| Formula | Symmetry | System | Method | Remark | Result |
|---|---|---|---|---|---|
| Ca2Cu | Pnma | r2SCAN structure, axes b < a < c | HSE06 + Boltzmann transport with a constant relaxation time | the same calculation in r2SCAN missed its lab check on Hall coefficients for a constant mean free path; without dispersion, so weakly bound layers or chains may lie too far apart | ordinary low-field Hall coefficient RH for B ∥ a at 295 K (negative for electrons) -1.65 ×10⁻¹⁰ m³/C; normal Hall coefficient at 295 K (low field along b, negative for n-type conduction) 0.864 ×10⁻¹⁰ m³/C; 295 K low-field ordinary Hall coefficient (B along c, electrons negative, holes positive) -0.400 ×10⁻¹⁰ m³/C; low-field ordinary Hall constant at 295 K, averaged over field directions (positive if hole-like) -0.395 ×10⁻¹⁰ m³/C |
| D022 TiAl3 | #139 | - | r²SCAN + Boltzmann transport with electron-phonon scattering | this method missed its lab check on Hall coefficients for a constant mean free path | ordinary low-field Hall coefficient RH for B ∥ a at 295 K (negative for electrons) 0.275 ×10⁻¹⁰ m³/C; 295 K low-field ordinary Hall coefficient (B along c, electrons negative, holes positive) 2.06 ×10⁻¹⁰ m³/C; low-field ordinary Hall constant at 295 K, averaged over field directions (positive if hole-like) 0.870 ×10⁻¹⁰ m³/C; phonon-limited Hall mobility at 295 K from direction-averaged transport coefficients 9.2 cm2/V·s |
| L21 GaPd2Sc | - | DFT-r2SCAN optimised crystal structure | LAK + Boltzmann transport with a constant mean free path | the same calculation in r2SCAN missed its lab check; the lattice has imaginary phonons at 295 K in one or more functionals | ordinary Hall coefficient for ωcτ ≪ 1 at 295 K (RH < 0 for electrons) 1.01 ×10⁻¹⁰ m³/C |
| CdAu3 | #221 | DFT-r2SCAN optimised crystal structure | r²SCAN+SOC + Boltzmann transport with a constant relaxation time | the same calculation in r2SCAN missed its lab check on Hall coefficients for a constant mean free path | ordinary Hall coefficient for ωcτ ≪ 1 at 295 K (RH < 0 for electrons) -0.257 ×10⁻¹⁰ m³/C |
| Ga2Hf | #141 | DFT-r2SCAN optimised crystal structure | HSE06 + Boltzmann transport with a constant relaxation time | the same calculation in r2SCAN missed its lab check on Hall coefficients for a constant mean free path; a component's sign depends on the scattering that is assumed | ordinary low-field Hall coefficient RH for B ∥ a at 295 K (negative for electrons) 1.13 ×10⁻¹⁰ m³/C; 295 K low-field ordinary Hall coefficient (B along c, electrons negative, holes positive) -1.74 ×10⁻¹⁰ m³/C; low-field ordinary Hall constant at 295 K, averaged over field directions (positive if hole-like) 0.176 ×10⁻¹⁰ m³/C |
| Cd5Au3 | #140 | DFT-r2SCAN optimised crystal structure | HSE06 + Boltzmann transport with a constant mean free path | the same calculation in r2SCAN missed its lab check | ordinary low-field Hall coefficient RH for B ∥ a at 295 K (negative for electrons) -2.85 ×10⁻¹⁰ m³/C; 295 K low-field ordinary Hall coefficient (B along c, electrons negative, holes positive) -9.59 ×10⁻¹⁰ m³/C; low-field ordinary Hall constant at 295 K, averaged over field directions (positive if hole-like) -5.10 ×10⁻¹⁰ m³/C |
| NiLuGe | #62 | r2SCAN cell and atomic positions, with c > a > b | r²SCAN+SOC + Boltzmann transport with a constant relaxation time | the same calculation in r2SCAN missed its lab check on Hall coefficients for a constant mean free path; so anisotropic that a polycrystal's value can lie far from the mean | ordinary low-field Hall coefficient RH for B ∥ a at 295 K (negative for electrons) 5.91 ×10⁻¹⁰ m³/C; normal Hall coefficient at 295 K (low field along b, negative for n-type conduction) 0.745 ×10⁻¹⁰ m³/C; 295 K low-field ordinary Hall coefficient (B along c, electrons negative, holes positive) 2.82 ×10⁻¹⁰ m³/C; low-field ordinary Hall constant at 295 K, averaged over field directions (positive if hole-like) 3.16 ×10⁻¹⁰ m³/C |
| WC-type ZrTe | - | - | r²SCAN + Boltzmann transport with electron-phonon scattering | this method missed its lab check on Hall coefficients for a constant mean free path; its Fermi surface is small, so slight doping could change this greatly | ordinary low-field Hall coefficient RH for B ∥ a at 295 K (negative for electrons) 356 ×10⁻¹⁰ m³/C; 295 K low-field ordinary Hall coefficient (B along c, electrons negative, holes positive) 161 ×10⁻¹⁰ m³/C; low-field ordinary Hall constant at 295 K, averaged over field directions (positive if hole-like) 291 ×10⁻¹⁰ m³/C; phonon-limited Hall mobility at 295 K from direction-averaged transport coefficients 720 cm2/V·s |
| Heusler AlNbNi2 | - | DFT-r2SCAN optimised crystal structure | PBEsol + Boltzmann transport with a constant relaxation time | the same calculation in r2SCAN missed its lab check on Hall coefficients for a constant mean free path; the lattice has imaginary phonons at 295 K in one or more functionals | ordinary Hall coefficient for ωcτ ≪ 1 at 295 K (RH < 0 for electrons) 1.47 ×10⁻¹⁰ m³/C |
| Ga2Sr | #191 | DFT-r2SCAN optimised crystal structure | PBEsol + Boltzmann transport with a constant relaxation time | the same calculation in r2SCAN missed its lab check on Hall coefficients for a constant mean free path; the mean Hall coefficient's sign depends on the scattering that is assumed; so anisotropic that a polycrystal's value can lie far from the mean | ordinary low-field Hall coefficient RH for B ∥ a at 295 K (negative for electrons) -4.41 ×10⁻¹⁰ m³/C; 295 K low-field ordinary Hall coefficient (B along c, electrons negative, holes positive) 17.0 ×10⁻¹⁰ m³/C; low-field ordinary Hall constant at 295 K, averaged over field directions (positive if hole-like) 2.73 ×10⁻¹⁰ m³/C |
| fcc Cs | - | DFT-r2SCAN optimised crystal structure | r²SCAN + Boltzmann transport with a constant relaxation time | this method missed its lab check on Hall coefficients for a constant mean free path | ordinary Hall coefficient for ωcτ ≪ 1 at 295 K (RH < 0 for electrons) -7.44 ×10⁻¹⁰ m³/C |
| Ni2BaSi2 | #63 | r2SCAN cell and atomic positions, with c > a > b | r²SCAN+SOC + Boltzmann transport with a constant mean free path | the same calculation in r2SCAN missed its lab check; the mean Hall coefficient's sign depends on the scattering that is assumed | ordinary low-field Hall coefficient RH for B ∥ a at 295 K (negative for electrons) -0.085 ×10⁻¹⁰ m³/C; normal Hall coefficient at 295 K (low field along b, negative for n-type conduction) 5.40 ×10⁻¹⁰ m³/C; 295 K low-field ordinary Hall coefficient (B along c, electrons negative, holes positive) -6.25 ×10⁻¹⁰ m³/C; low-field ordinary Hall constant at 295 K, averaged over field directions (positive if hole-like) -0.309 ×10⁻¹⁰ m³/C |
| SnPdLa | #189 | DFT-r2SCAN optimised crystal structure | r²SCAN+SOC + Boltzmann transport with a constant mean free path | the same calculation in r2SCAN missed its lab check; so anisotropic that a polycrystal's value can lie far from the mean | ordinary low-field Hall coefficient RH for B ∥ a at 295 K (negative for electrons) 5.82 ×10⁻¹⁰ m³/C; 295 K low-field ordinary Hall coefficient (B along c, electrons negative, holes positive) -43.3 ×10⁻¹⁰ m³/C; low-field ordinary Hall constant at 295 K, averaged over field directions (positive if hole-like) -10.6 ×10⁻¹⁰ m³/C |
| Cu4Lu3Si4 | #71 | r2SCAN-optimized geometry with lattice parameters a < b < c | r²SCAN+SOC + Boltzmann transport with a constant relaxation time | the same calculation in r2SCAN missed its lab check on Hall coefficients for a constant mean free path; a component's sign depends on the scattering that is assumed; so anisotropic that a polycrystal's value can lie far from the mean | ordinary low-field Hall coefficient RH for B ∥ a at 295 K (negative for electrons) 5.32 ×10⁻¹⁰ m³/C; normal Hall coefficient at 295 K (low field along b, negative for n-type conduction) -1.25 ×10⁻¹⁰ m³/C; 295 K low-field ordinary Hall coefficient (B along c, electrons negative, holes positive) 9.89 ×10⁻¹⁰ m³/C; low-field ordinary Hall constant at 295 K, averaged over field directions (positive if hole-like) 4.65 ×10⁻¹⁰ m³/C |
| NiSc | #221 | DFT-r2SCAN optimised crystal structure | r²SCAN + Boltzmann transport with a constant mean free path | this method missed its lab check | ordinary Hall coefficient for ωcτ ≪ 1 at 295 K (RH < 0 for electrons) -0.415 ×10⁻¹⁰ m³/C |
| cementite-type Pd3P | - | r²SCAN geometry, c < a < b setting | LAK + Boltzmann transport with a constant mean free path | the same calculation in r2SCAN missed its lab check | ordinary low-field Hall coefficient RH for B ∥ a at 295 K (negative for electrons) 0.894 ×10⁻¹⁰ m³/C; normal Hall coefficient at 295 K (low field along b, negative for n-type conduction) -1.69 ×10⁻¹⁰ m³/C; 295 K low-field ordinary Hall coefficient (B along c, electrons negative, holes positive) -1.74 ×10⁻¹⁰ m³/C; low-field ordinary Hall constant at 295 K, averaged over field directions (positive if hole-like) -0.843 ×10⁻¹⁰ m³/C |
| PtScSi | #62 | r2SCAN cell and atomic positions, with c > a > b | r²SCAN + Boltzmann transport with a constant relaxation time | this method missed its lab check on Hall coefficients for a constant mean free path; so anisotropic that a polycrystal's value can lie far from the mean | ordinary low-field Hall coefficient RH for B ∥ a at 295 K (negative for electrons) 5.68 ×10⁻¹⁰ m³/C; normal Hall coefficient at 295 K (low field along b, negative for n-type conduction) 1.22 ×10⁻¹⁰ m³/C; 295 K low-field ordinary Hall coefficient (B along c, electrons negative, holes positive) 2.72 ×10⁻¹⁰ m³/C; low-field ordinary Hall constant at 295 K, averaged over field directions (positive if hole-like) 3.21 ×10⁻¹⁰ m³/C |
| pyrite-type NiAs2 | - | DFT-r2SCAN optimised crystal structure | HSE06 + Boltzmann transport with a constant relaxation time | the same calculation in r2SCAN missed its lab check on Hall coefficients for a constant mean free path | ordinary Hall coefficient for ωcτ ≪ 1 at 295 K (RH < 0 for electrons) 22.1 ×10⁻¹⁰ m³/C |
| C49 TiSi2 | - | r²SCAN geometry, a < c < b setting | r²SCAN + Boltzmann transport with a constant relaxation time | this method missed its lab check on Hall coefficients for a constant mean free path; a component's sign depends on the scattering that is assumed; so anisotropic that a polycrystal's value can lie far from the mean | ordinary low-field Hall coefficient RH for B ∥ a at 295 K (negative for electrons) -13.6 ×10⁻¹⁰ m³/C; normal Hall coefficient at 295 K (low field along b, negative for n-type conduction) -1.40 ×10⁻¹⁰ m³/C; 295 K low-field ordinary Hall coefficient (B along c, electrons negative, holes positive) -4.05 ×10⁻¹⁰ m³/C; low-field ordinary Hall constant at 295 K, averaged over field directions (positive if hole-like) -6.35 ×10⁻¹⁰ m³/C |
| GaK | #62 | crystal structure from r²SCAN, cell edges b, c, a in order of increasing length | r²SCAN+SOC + Boltzmann transport with a constant relaxation time | the same calculation in r2SCAN missed its lab check on Hall coefficients for a constant mean free path; the mean Hall coefficient's sign depends on the scattering that is assumed; may not be converged; so anisotropic that a polycrystal's value can lie far from the mean; numerically unsure, as it hardly conducts in one direction | ordinary low-field Hall coefficient RH for B ∥ a at 295 K (negative for electrons) 36.0 ×10⁻¹⁰ m³/C; normal Hall coefficient at 295 K (low field along b, negative for n-type conduction) -29.0 ×10⁻¹⁰ m³/C; 295 K low-field ordinary Hall coefficient (B along c, electrons negative, holes positive) 27.9 ×10⁻¹⁰ m³/C; low-field ordinary Hall constant at 295 K, averaged over field directions (positive if hole-like) 11.6 ×10⁻¹⁰ m³/C |
| AlNb4C3 | #194 | DFT-r2SCAN optimised crystal structure | r²SCAN+SOC + Boltzmann transport with a constant relaxation time | the same calculation in r2SCAN missed its lab check on Hall coefficients for a constant mean free path; so anisotropic that a polycrystal's value can lie far from the mean | ordinary low-field Hall coefficient RH for B ∥ a at 295 K (negative for electrons) -7.96 ×10⁻¹⁰ m³/C; 295 K low-field ordinary Hall coefficient (B along c, electrons negative, holes positive) -3.86 ×10⁻¹⁰ m³/C; low-field ordinary Hall constant at 295 K, averaged over field directions (positive if hole-like) -6.59 ×10⁻¹⁰ m³/C |
| C15 W2Hf | #227 | DFT-r2SCAN optimised crystal structure | r²SCAN + Boltzmann transport with a constant mean free path | this method missed its lab check; the mean Hall coefficient's sign depends on the scattering that is assumed | ordinary Hall coefficient for ωcτ ≪ 1 at 295 K (RH < 0 for electrons) -1.92 ×10⁻¹⁰ m³/C |
| SnCuZr | #62 | r2SCAN cell and atomic positions, with c > a > b | PBEsol + Boltzmann transport with a constant mean free path | the same calculation in r2SCAN missed its lab check; so anisotropic that a polycrystal's value can lie far from the mean | ordinary low-field Hall coefficient RH for B ∥ a at 295 K (negative for electrons) 14.3 ×10⁻¹⁰ m³/C; normal Hall coefficient at 295 K (low field along b, negative for n-type conduction) 3.99 ×10⁻¹⁰ m³/C; 295 K low-field ordinary Hall coefficient (B along c, electrons negative, holes positive) -2.82 ×10⁻¹⁰ m³/C; low-field ordinary Hall constant at 295 K, averaged over field directions (positive if hole-like) 5.14 ×10⁻¹⁰ m³/C |
| RuNbP | #62 | r2SCAN cell and atomic positions, with c > a > b | r²SCAN+SOC + Boltzmann transport with a constant mean free path | the same calculation in r2SCAN missed its lab check; so anisotropic that a polycrystal's value can lie far from the mean | ordinary low-field Hall coefficient RH for B ∥ a at 295 K (negative for electrons) 11.9 ×10⁻¹⁰ m³/C; normal Hall coefficient at 295 K (low field along b, negative for n-type conduction) -6.14 ×10⁻¹⁰ m³/C; 295 K low-field ordinary Hall coefficient (B along c, electrons negative, holes positive) -8.25 ×10⁻¹⁰ m³/C; low-field ordinary Hall constant at 295 K, averaged over field directions (positive if hole-like) -0.822 ×10⁻¹⁰ m³/C |
| monoclinic CoSb2 | P21/c | r2SCAN structure, axes b < a < c | HSE06 + Boltzmann transport with a constant mean free path | the same calculation in r2SCAN missed its lab check; a component's sign depends on the scattering that is assumed | low-field ordinary Hall constant at 295 K, averaged over field directions (positive if hole-like) 23.5 ×10⁻¹⁰ m³/C |
| RhYSi | #62 | r2SCAN cell and atomic positions, with c > a > b | r²SCAN+SOC + Boltzmann transport with a constant relaxation time | the same calculation in r2SCAN missed its lab check on Hall coefficients for a constant mean free path | ordinary low-field Hall coefficient RH for B ∥ a at 295 K (negative for electrons) 1.62 ×10⁻¹⁰ m³/C; normal Hall coefficient at 295 K (low field along b, negative for n-type conduction) 2.08 ×10⁻¹⁰ m³/C; 295 K low-field ordinary Hall coefficient (B along c, electrons negative, holes positive) -3.34 ×10⁻¹⁰ m³/C; low-field ordinary Hall constant at 295 K, averaged over field directions (positive if hole-like) 0.119 ×10⁻¹⁰ m³/C |
| Sn4Rh | #142 | DFT-r2SCAN optimised crystal structure | r²SCAN+SOC + Boltzmann transport with a constant relaxation time | the same calculation in r2SCAN missed its lab check on Hall coefficients for a constant mean free path; a component's sign depends on the scattering that is assumed | ordinary low-field Hall coefficient RH for B ∥ a at 295 K (negative for electrons) 6.02 ×10⁻¹⁰ m³/C; 295 K low-field ordinary Hall coefficient (B along c, electrons negative, holes positive) 0.659 ×10⁻¹⁰ m³/C; low-field ordinary Hall constant at 295 K, averaged over field directions (positive if hole-like) 4.24 ×10⁻¹⁰ m³/C |
| GaAuCa | #62 | r2SCAN cell and atomic positions, with c > a > b | PBEsol + Boltzmann transport with a constant relaxation time | the same calculation in r2SCAN missed its lab check on Hall coefficients for a constant mean free path; the mean Hall coefficient's sign depends on the scattering that is assumed | ordinary low-field Hall coefficient RH for B ∥ a at 295 K (negative for electrons) 3.90 ×10⁻¹⁰ m³/C; normal Hall coefficient at 295 K (low field along b, negative for n-type conduction) -3.49 ×10⁻¹⁰ m³/C; 295 K low-field ordinary Hall coefficient (B along c, electrons negative, holes positive) 0.592 ×10⁻¹⁰ m³/C; low-field ordinary Hall constant at 295 K, averaged over field directions (positive if hole-like) 0.334 ×10⁻¹⁰ m³/C |
| CuHf5Sb3 | #193 | DFT-r2SCAN optimised crystal structure | PBEsol + Boltzmann transport with a constant relaxation time | the same calculation in r2SCAN missed its lab check on Hall coefficients for a constant mean free path; so anisotropic that a polycrystal's value can lie far from the mean | ordinary low-field Hall coefficient RH for B ∥ a at 295 K (negative for electrons) 4.79 ×10⁻¹⁰ m³/C; 295 K low-field ordinary Hall coefficient (B along c, electrons negative, holes positive) -23.2 ×10⁻¹⁰ m³/C; low-field ordinary Hall constant at 295 K, averaged over field directions (positive if hole-like) -4.53 ×10⁻¹⁰ m³/C |
| LaTe3 | #63 | r²SCAN geometry, a < c < b setting | r²SCAN+SOC + Boltzmann transport with a constant mean free path | the same calculation in r2SCAN missed its lab check; without dispersion, so weakly bound layers or chains may lie too far apart; may not be converged; so anisotropic that a polycrystal's value can lie far from the mean; numerically unsure, as it hardly conducts in one direction | ordinary low-field Hall coefficient RH for B ∥ a at 295 K (negative for electrons) -10.9 ×10⁻¹⁰ m³/C; normal Hall coefficient at 295 K (low field along b, negative for n-type conduction) 0.024 ×10⁻¹⁰ m³/C; 295 K low-field ordinary Hall coefficient (B along c, electrons negative, holes positive) -11.5 ×10⁻¹⁰ m³/C; low-field ordinary Hall constant at 295 K, averaged over field directions (positive if hole-like) -7.46 ×10⁻¹⁰ m³/C |
| EuGe2-type BaSi2 | - | DFT-r2SCAN optimised crystal structure | r²SCAN+SOC + Boltzmann transport with a constant relaxation time | the same calculation in r2SCAN missed its lab check on Hall coefficients for a constant mean free path | ordinary low-field Hall coefficient RH for B ∥ a at 295 K (negative for electrons) -5.55 ×10⁻¹⁰ m³/C; 295 K low-field ordinary Hall coefficient (B along c, electrons negative, holes positive) -7.40 ×10⁻¹⁰ m³/C; low-field ordinary Hall constant at 295 K, averaged over field directions (positive if hole-like) -6.17 ×10⁻¹⁰ m³/C |
| CsCl-type AlNi | - | DFT-r2SCAN optimised crystal structure | LAK + Boltzmann transport with a constant mean free path | the same calculation in r2SCAN missed its lab check | ordinary Hall coefficient for ωcτ ≪ 1 at 295 K (RH < 0 for electrons) 0.625 ×10⁻¹⁰ m³/C |